Computed values

HfS<sub>3</sub>Se<sub>2</sub>TeTi<sub>2</sub> (space group No. 8) / rVV10 / bulk modulus B<sub>0</sub> 36 GPa
O<sub>5</sub>Sr<sub>2</sub>W (space group No. 15) / DFT-LDA / bulk modulus B<sub>0</sub> 113 GPa
MoS<sub>6</sub>W (space group No. 12) / PET-MAD-S 1.6 (machine-learned potential) / bulk modulus B<sub>0</sub> 91 GPa
S<sub>4</sub>SiZn<sub>2</sub> (space group No. 227) / PET-OMat-S (machine-learned potential) / bulk modulus B<sub>0</sub> 82 GPa
Al<sub>3</sub>Nb<sub>4</sub> (space group No. 191) / PET-MAD-S 1.6 (machine-learned potential) / bulk modulus B<sub>0</sub> 150 GPa
Ni2AuAl (space group P4/mmm) / DFT (PBEsol) / bulk modulus B<sub>0</sub> 193 GPa
Ga<sub>4</sub>NP<sub>2</sub>Sb (space group No. 115) / HSE03 / bulk modulus B<sub>0</sub> 89 GPa
Ag<sub>2</sub>Cl<sub>4</sub>Zn (space group No. 82) / PET-OMAD-S (machine-learned potential) / bulk modulus B<sub>0</sub> 13 GPa
HfPt<sub>4</sub>Se<sub>9</sub>Te (space group No. 156) / rVV10 / bulk modulus B<sub>0</sub> 47 GPa
AlGaP<sub>2</sub>Se<sub>2</sub>Te<sub>6</sub> (space group No. 1) / DFT (PBEsol) / bulk modulus B<sub>0</sub> 22 GPa
GeNaSb (space group No. 160) / vdW-DF / bulk modulus B<sub>0</sub> 25 GPa
CoMo<sub>6</sub>Ru (space group No. 200) / PET-OMat-S (machine-learned potential) / bulk modulus B<sub>0</sub> 256 GPa
AlMgScY (space group No. 216) / HISS / bulk modulus B<sub>0</sub> 64 GPa
SbSc<sub>3</sub>Te<sub>2</sub> (space group No. 71) / DFT (PBEsol) / bulk modulus B<sub>0</sub> 70 GPa
NiPSc<sub>2</sub> (space group No. 38) / PET-OMat-S (machine-learned potential) / bulk modulus B<sub>0</sub> 108 GPa
In<sub>2</sub>Na<sub>2</sub>S<sub>3</sub>Te (space group No. 5) / DFT (PBEsol) / bulk modulus B<sub>0</sub> 25 GPa